Computed values

polar orthorhombic (Pca21) ZrO2 with Sn on 6.25% of the cation sites, (001) film at +2% biaxial strain, one quasi-random Zr30Sn2O64 cell, uniform polarization reversal with the polar and spacer layers swapping roles; r2SCAN+rVV10; transition-state volume per cation 35.10 Å^3; calculated band-gap energy (at the transition state) 4.33 eV
P42/nmc tetragonal ZrO₂, Lu on 6.25% of cation sites, compensating O vacancies on 1.56% of O sites, polar-phase (111) in-plane lattice, ε∥ = +2%, this phase in its lowest-energy epitaxial orientation, single quasirandom Zr₃₀Lu₂O₆₃ supercell; r2SCAN (remark: the same calculation in r2SCAN+rVV10 missed its lab check; the tetragonal cell has distorted in this method); total energy difference with respect to the Pca2_1 ferroelectric film 0.3 meV per formula unit
reaction of adsorbed Ir(CH₂CHCH₂)₃ with adsorbed O to give adsorbed Ir(CH₂CHCH₂)₂(CH₂CCH₂) and adsorbed OH on Ir(111) pre-covered with 5.0 O atoms per nm², slab area 1.61 × 10⁻¹⁴ cm² per cell; harmonic transition-state theory on RPBE//rev-vdW-DF2 (remark: may be too fast, as any rise to the separated fragments isn't counted); log₁₀(k1/s⁻¹), forward step, per site with θ = 1 for each adsorbed reactant, T = 200 °C 2.2; log₁₀(k1/s⁻¹), forward step, per site with θ = 1 for each adsorbed reactant, T = 300 °C 4.1; log₁₀(k1/s⁻¹), forward step, per site with θ = 1 for each adsorbed reactant, T = 400 °C 5.5
BaZrO₃ in the perovskite structure with 1 H_i and 1 Zr-site Y per 8 f.u., lowest-energy configuration found, zero stress, space group P1, pseudocubic axes with a ≤ b ≤ c; r2SCAN+rVV10 (remark: not checked against measurements; the cell is polar, so this may be a frozen ferroelectric's response; includes local shifts around the defects); ionic contribution to the polarization based on formal charges 2.1 μC cm⁻²
HfZrO4 (Pc), N on O's site, on the O site with 1 Hf + 2 Zr neighbours at a mean 2.11 Å, net spin 0 μB at charge +3 and 1 μB at charge +2, in a metastable form at charge +2; r2SCAN + one-dimensional multiphonon theory with HSE06 coupling (remark: it has rearranged away from the named sites; the carrier changes its orbital on the way; one vibration describes it poorly; from an extrapolated curve; near or past the s-wave limit, so it only shows fast capture; such values missed their lab check badly, and real capture can be far faster); electron capture cross-section σn at 300 K via direct multiphonon emission, defect charge q = +3 before capture 1.4e-12 cm²
monoclinic HfO2 (P21/c), Sr on Hf's site next to W on Hf's site, charge -2, spin 1, about C1 symmetry, nucleus: O with 2 Hf at 2.04 to 2.09 Å and 1 W at 2.08 Å, 2.08 Å from the atom with the most spin; r2SCAN on HSE06 geometries; e²qQ/h for ¹⁷O -2.83 MHz; Voronoi spin population of the atom 0.079 electrons
a-InGaZnO (In:Ga:Zn = 1:1:2), O atom (bonded to 1 Ga and 2 Zn; 3.22 Å from the defect) at an O vacancy (charge +2; the missing O was bonded to 1 Ga and 3 Zn; nearest metals Zn at 2.1 Å, Zn at 2.3 Å, Ga at 2.9 Å, Zn at 2.9 Å and Zn at 3.4 Å); HSE06 on r2SCAN geometries (remark: such values missed their lab check; a learned potential made the glass); oxygen-17 quadrupolar coupling C_Q 5.04 MHz
β-silicon nitride (P6₃/m), technetium substitutional on silicon (Tc_Si), μ_tot(q = -2) = 1 μB, μ_tot(q = -3) = 0 μB, q = -2 in a metastable atomic configuration; DD-r2SCAN (remark: one charge is never the lowest (negative U)); (-2/-3) thermodynamic transition level above the valence band edge 4.01 eV; (-2/-3) thermodynamic transition level below the conduction band edge 2.94 eV
Si₂Cl₆ adsorbed on the Ni/Si-terminated (111) surface of NiSi precovered with 0.6 iPr-dad per nm², 1.54 nm² cell, iPr-dad: 1,4-diisopropyl-1,4-diazabutadiene; r2SCAN+rVV10//rev-vdW-DF2 (remark: the same calculation in rev-vdW-DF2 missed its lab check on clean surfaces); adsorption energy E_ads (negative = bound) -0.68 eV
CH₂CH₂OH* on hfac-precovered Rh(111) (1.3 hfac/nm²), 1.57 nm² cell, hfac: hexafluoroacetylacetonate; r2SCAN+rVV10//rev-vdW-DF2 (remark: the same calculation in rev-vdW-DF2 missed its lab check on clean surfaces; the slab's lower magnetic state isn't used; the clean surface's cell may differ in width); adsorption energy penalty vs. the clean surface (positive = weaker binding) -0.36 eV
4H-SiC (P63mc), P on Si's site next to a vacancy of Si, on the hexagonal site of Si and the quasi-cubic site of Si, net spin 3 μB at charge 0 and 2 μB at charge -1, in a metastable form at charge -1; HSE06 (remark: the spin is unsure; such values missed their lab check); ΔE_rel at q = 0, initial geometry q = -1 0.28 eV; Huang–Rhys factor S for relaxation in charge state 0 from the geometry of charge state -1 4.1; effective phonon frequency ħΩ for charge state 0 in the 0/-1 configuration coordinate diagram 58 meV; ΔE_rel at q = -1, initial geometry q = 0 0.27 eV; Huang–Rhys factor S for relaxation in charge state -1 from the geometry of charge state 0 3.9; effective phonon frequency ħΩ for charge state -1 in the 0/-1 configuration coordinate diagram 57 meV
a-InGaZnO (In:Ga:Zn = 2:1:2), O atom (bonded to 1 In, 1 Ga and 1 Zn; 2.73 Å from the defect) at an O vacancy (charge 0; the missing O was bonded to 1 In, 1 Ga and 1 Zn; nearest metals Ga at 1.7 Å, Zn at 1.8 Å, Zn at 2.6 Å, In at 2.9 Å and Ga at 3.7 Å); HSE06 on r2SCAN geometries (remark: such values missed their lab check; a learned potential made the glass); oxygen-17 quadrupolar coupling C_Q 5.70 MHz
interstitial H near the interface of SiO2 on 4H-SiC(11-20), 1.5 Å into the 4H-SiC from interface 1, bonded to 1 C + 1 Si at charge +1, bonded to 2 Si at charge -1; TASK (remark: one site in one model; the same calculation in HSE06 missed its lab check); disproportionation energy U_eff for 2 D^q → D^(q+1) + D^(q−1), q = 0 -0.70 eV
NH-covered Al-terminated Ni₂Al₃(101̄1), slab area 1.21 × 10⁻¹⁴ cm² per cell; RPBE//rev-vdW-DF2 (remark: not checked against measurements); mean energy of formation per adsorbate from NH₃(g) and H₂(g) at 0.8 per nm² -0.84 eV; mean energy of formation per adsorbate from NH₃(g) and H₂(g) at 2.5 per nm² -0.84 eV; mean energy of formation per adsorbate from NH₃(g) and H₂(g) at 4.1 per nm² -0.80 eV
amorphous ternary oxide containing gallium and zinc in a mole ratio of 5 to 1, O atom (bonded to 3 Ga; 2.77 Å from the defect) at an O vacancy (charge +2; the missing O was bonded to 3 Ga; nearest metals Ga at 2.6 Å, Ga at 2.7 Å, Ga at 2.8 Å, Ga at 3.0 Å and Ga at 3.4 Å); HSE06 on r2SCAN geometries (remark: such values missed their lab check; a learned potential made the glass); oxygen-17 quadrupolar coupling C_Q 6.30 MHz
Si(100)-2×1 fully covered by H-Si-Si-H dimers, one impact of a neutral 25 eV Ne atom, along the normal, straight-in line passing 1.92 Å from Si (z = −1.2 Å) and 0.14 Å from Si (z = −2.5 Å), z from the top, slab at 0 K, depth convention positive below the host's highest atom; r2SCAN molecular dynamics (remark: one trajectory, not a mean); potential energy gained by the system at time 27.1 fs 16.02 eV; potential energy gained by the system at time 35.1 fs 8.49 eV; potential energy gained by the system at time 69.8 fs 15.39 eV; potential energy gained by the system at time 105 fs 17.45 eV; potential energy gained by the system at time 140.2 fs 17.61 eV; potential energy gained by the system at time 175.4 fs 13.19 eV
wurtzite zinc oxide, magnesium–silver complex (Mg_Zn–Ag_Zn), charge +1, spin 1, about C1 symmetry, nucleus: Mg with 4 O at 1.93 to 1.96 Å, part of the defect, 3.35 Å from the atom with the most spin; DD-PBE0 on HSE06 geometries (remark: the isotropic part lacks core polarization); A_iso(²⁵Mg) 0.39 MHz; axial component b of the ²⁵Mg hyperfine tensor (A∥ = A_iso + 2b) -0.09 MHz
aqueous cleavage of the Sn-O bond of Sn(OH)3-OGa(OH)2(H2O) (a cluster model of an oxide of In, Ga, Zn or Sn, such as IGZO or ITO) by H2O2 (keeping its O-O bond), pathway with the entering group first bound to the metal, at 1 M etchant with 3 more explicit waters; r2SCAN-D4/SMD//B3LYP-D4 (remark: this method missed its lab check; the metal has fewer neighbors than in many solids, so may react far more easily than its film; the metal may hold too few waters; ωB97M-V's barriers on metals are below measured ones; forms with a further bridge, which can be much lower, were left out); log10 k (Eyring, per bond, k in s⁻¹, 25 °C, 1 M etchant) 4.7
amorphous ternary oxide containing indium and gallium in a mole ratio of 1 to 5, O atom (bonded to 3 Ga; 2.79 Å from the defect) at an O vacancy (charge +2; the missing O was bonded to 4 Ga; nearest metals Ga at 2.2 Å, Ga at 2.3 Å, Ga at 3.1 Å, Ga at 3.1 Å and Ga at 3.1 Å); HSE06 on r2SCAN geometries (remark: such values missed their lab check; a learned potential made the glass; includes a lasting rearrangement of the glass); oxygen-17 quadrupolar coupling C_Q 6.93 MHz
NH₂/ZrN(100), clean surface, intact molecule, surface coverage 0.73 nm^-2; vdW-DF2; shortest N-Zr bond length between adsorbate and surface 2.43 Å
Ga₂O₃ with an amorphous structure, Ga atom (bonded to 5 O; 3.06 Å from the defect) at an O vacancy holding one H (charge -1; as H on metal; the missing O was bonded to 3 Ga; nearest metals Ga at 1.7 Å, Ga at 1.7 Å, Ga at 2.0 Å, Ga at 3.3 Å and Ga at 3.3 Å); HSE06 on r2SCAN geometries (remark: such values missed their lab check; a learned potential made the glass; metals trap two of the electrons); C_Q(⁷¹Ga) -15.5 MHz
the product complex of the gas-phase ligand exchange RuOF4 + TiCl4 → RuOClF3 + TiCl3F, singlet; ωB97X-D3(BJ); Ti–F separation for the bond created by the reaction 1.72 Å; bond order (Mayer) of the Ti–F bond formed on going from reactants to products 1.10
Hf segregated at the Σ5 (210)[001] symmetric tilt grain boundary in bcc Mo, Γ = 1/0.89 atoms/nm²; r2SCAN (remark: not checked against measurements); free-surface segregation energy, ΔE_seg^FS, relative to substitutional solute in bulk Mo, for the lowest-energy site on either fracture surface (negative = segregation favored) -0.83 eV
rutile germania (P4₂/mnm), silicon substitutional on oxygen (Si_O), μi = μi(pure element) for every species; HSE06 (remark: not checked against measurements); E_form (EF at midgap) 3.54 eV; lowest-formation-energy charge state at midgap 4 e; formation energy at the VBM for charge state +4 -4.01 eV; formation energy at the VBM for charge state +2 1.21 eV; formation energy at the VBM for charge state 0 7.87 eV